Formula & Symmetry & System & Functional & Remark & Result \\
\hline
low-density a-InGaZnO₄ (ρ = 4.75 g/cm³) & - & Zn atom (bonded to 4 O; 3.36 Å from the defect) at interstitial H (charge -1; as a hydroxyl; nearest metals Ga at 2.4 Å, Zn at 2.6 Å, In at 2.6 Å, Ga at 3.0 Å and Ga at 3.1 Å) & r²SCAN & not checked against measurements; a learned potential made the glass; metals trap two of the electrons, and in HSE06 such forms are almost never as stable as charge +1; includes a lasting rearrangement of the glass; without the cell's charged background, about 0.2 eV higher per unit of positive charge; with the core hole its sign may differ & initial-state Zn 1s binding-energy shift (relative to its element's mean in the defect-free film) -0.48 eV; initial-state Zn 1s binding-energy shift (relative to the same atom without the defect) -0.10 eV \\
OsAl & Pm-3m & B trapped at a vacancy of Al, B next to 8 Os and 6 Al, including the vacancy's formation, B taken from α-rhombohedral B, removed Al referred to the pure element & PBEsol on rescaled r2SCAN geometries & not checked against measurements & solution energy (without zero-point energy) 1.88 eV \\
Pt2Al3 & P-3m1 & randomly placed Al vacancies, 6.0 per 100 lattice sites, or 10% of the Al sites & r2SCAN on PBEsol geometries & - & density of states at the Fermi level 0.27 states/(eV atom) \\
gas-phase reaction GaCl2(OMe) → GaCl(OMe) + Cl & - & - & a collision-limit estimate on PBE0-D3(BJ) & not checked against measurements & log10 of an upper bound on the high-pressure rate constant in s⁻¹ (200 °C) -27.4; log10 of an upper bound on the high-pressure rate constant in s⁻¹ (300 °C) -19.6; log10 of an upper bound on the high-pressure rate constant in s⁻¹ (400 °C) -14.2 \\
reaction Hf(N(CH3)2)(NH2)* → Hf(N(CH3)2)* + NH2* on Hf/N-terminated HfN(100) & - & - & r2SCAN+rVV10//rev-vdW-DF2 & the same calculation in rev-vdW-DF2 missed its lab check; the program warned about an electronic state & activation barrier from the adsorbed reactant 1.47 eV \\
4H-silicon carbide & P6₃mc, No. 186 & B_C defect, lowest formation energy configuration for each q & r²SCAN & not checked against measurements & relaxation volume (charge 0) 4.8 Å³; slope of the formation energy with tensile biaxial strain in the (001) plane (charge 0) -89 meV/%; slope of the formation energy with tensile strain under uniaxial stress along [100] (charge 0, minimum over orientations) -75 meV/%; slope of the formation energy with tensile strain under uniaxial stress along [100] (charge 0, maximum over orientations) 15 meV/% \\
β-phase Si₃N₄(0001) with surface group densities of 6.0 nm⁻² (NH₂) and 6.0 nm⁻² (NH) & - & reaction N-HfCl3* + NH3 → N-HfCl2(NH2)* + HCl (co-reactant's ligand exchange; following N-H* + HfCl4 → N-HfCl3* + HCl; the grafted Hf is bonded to one N and three NH2 of the surface), lateral cell area of 1.50 nm² & HSE06-D3(BJ)//r2SCAN+rVV10 & r2SCAN+rVV10 missed its lab check on barriers & activation barrier (from the adsorbed state) 1.45 eV; transition-state energy (relative to the separated reactants) 0.90 eV; reverse barrier (from an intermediate) 1.13 eV; overall barrier (largest rise from any state to a later one, desorption included) 1.79 eV \\
polar orthorhombic (Pca21) Hf0.5Zr0.5O2 with Ga on 6.25% of the cation sites and F on 3.12% of the anion sites & - & stress-free, one quasi-random Hf15Zr15Ga2O62F2 cell, single domain, axis 1 the long one and 3 along the polarization as counted from fluorite & PBEsol & not checked against measurements & piezoelectric constant e33 -1.50 C/m²; piezoelectric constant e31 -2.02 C/m²; piezoelectric constant e32 -1.63 C/m²; piezoelectric constant e15 -0.45 C/m²; piezoelectric constant e24 0.75 C/m² \\
elementary step Al(C₂H₅)₃* → Al(C₂H₅)₂* + C₂H₅* over the Al termination of RuAl(100) covered by an additional 14.9 Al atoms per nm² & - & lateral cell area: 1.07 nm² & harmonic transition-state theory on r2SCAN+rVV10//rev-vdW-DF2 & the same calculation in rev-vdW-DF2 missed its lab check on clean surfaces' barriers; the layer is metastable; no saddle, as the path falls straight to the products; may be too fast, as any rise to the separated fragments isn't counted & log10 of the reaction probability per collision from the gas (300 °C) 0.0 \\
layered hexagonal GaN alloyed with Ca and Zr (8.33% and 8.33% of the cation sublattice, respectively), flat layers imposed & - & unstressed, disorder represented by a single Ga₄₀Ca₄Zr₄N₄₈ quasirandom cell & r²SCAN & not checked against measurements & lattice constant a 3.403 Å; lattice constant c 4.718 Å \\
Ir(111), with a quarter layer of O in fcc hollows (2×2) & - & Cl atom (bonded to Zr, and to Ir of the surface; one of 2 alike) of intact adsorbed ZrCl4, coverage 0.98 per nm² & r2SCAN ΔSCF on r2SCAN+rVV10 geometries & its lab check passed, but had no case like this & core-level Cl 2p3/2 binding energy (from the Fermi level, calibrated to one measured line) 198.22 eV \\
the 180° domain wall on (11-20) in R3c LiTaO3 & - & the Y wall & r2SCAN+rVV10 & - & wall width 2ξ of a tanh profile 2.8 Å \\
zinc blende Ga₀.₇₅Sc₀.₂₅N doped with 8.33% Y on the cation sites & - & unstressed, disorder represented by a single Ga₃₂Sc₁₂Y₄N₄₈ quasirandom cell & r2SCAN+rVV10 & - & mean Bader charge of Ga 1.61 e; mean Bader charge of Sc 1.87 e; mean Bader charge of Y 1.97 e; mean Bader charge of N -1.71 e \\
gaseous Si(NH2)(NMe2)3 & - & name: aminotris(dimethylamino)silane & ωB97X-D3(BJ) & - & Hirshfeld charge on the Si atom 0.47 e; Hirshfeld charge on the amido ligand -0.11 e; Hirshfeld charge on each dimethylamido ligand -0.11 e \\
the gas-phase dissociative electron attachment e⁻ + BHI2 → BI2 + H⁻ & - & - & PBE0-D3(BJ)//ωB97X-D3(BJ) & not checked against measurements & thermochemical threshold energy at 0 K 3.55 eV \\
amorphous Ta2O5 with 4.7 OH per nm² & - & tricarbonyl(trimethylenemethane)ruthenium adsorbed on a full inhibitor layer of aniline (bound by aniline + OH* → C6H6N* + H2O; 3.9 per nm²), 1.27 nm² cell & optB88-vdW//r2SCAN+rVV10 & not checked against measurements; one patch of a glass that a learned potential made; the slab has a lower form & molecular adsorption energy (negative if bound) -0.74 eV \\